Crystal & Space group & Theory & Result \\
\hline
CaAlTaO5 & C2/c & r2SCAN + SOC & valence spin splitting 0.00 meV; valence spin splitting coefficient α 0.00 eV Å; conduction spin splitting 0.00 meV; conduction spin splitting coefficient α 0.00 eV Å \\
TaNbPt2Ga2 & Pm, No. 6 & r2SCAN + SOC & valence spin splitting 0.00 meV; valence spin splitting coefficient α 0.11 eV Å; conduction spin splitting 0.00 meV; conduction spin splitting coefficient α 0.09 eV Å \\
SrTcN3 & C2/c, No. 15 & r2SCAN + SOC & valence spin splitting 0.00 meV; valence spin splitting coefficient α 0.00 eV Å; conduction spin splitting 0.00 meV; conduction spin splitting coefficient α 0.00 eV Å \\
CsSb2F7 & C2/c, No. 15 & r2SCAN + SOC & valence spin splitting 0.00 meV; valence spin splitting coefficient α 0.00 eV Å; conduction spin splitting 0.00 meV; conduction spin splitting coefficient α 0.00 eV Å \\
Mg3HgSe4 & Pmn21, No. 31 & r2SCAN + SOC & valence spin splitting 0.00 meV; valence spin splitting coefficient α 0.06 eV Å; conduction spin splitting 0.00 meV \\
Nb2MoO8 & P1 & r2SCAN + SOC & valence spin splitting 0.00 meV; conduction spin splitting 1 meV; conduction spin splitting coefficient α 0.06 eV Å \\
BaPdHfSe3 & Cmcm, No. 63 & r2SCAN + SOC & valence spin splitting 0.00 meV; valence spin splitting coefficient α 0.00 eV Å; conduction spin splitting 0.00 meV; conduction spin splitting coefficient α 0.00 eV Å \\
Cs2K2Au2O & C2/m, No. 12 & r2SCAN + SOC & valence spin splitting 0.00 meV; valence spin splitting coefficient α 0.00 eV Å; conduction spin splitting 0.00 meV; conduction spin splitting coefficient α 0.00 eV Å \\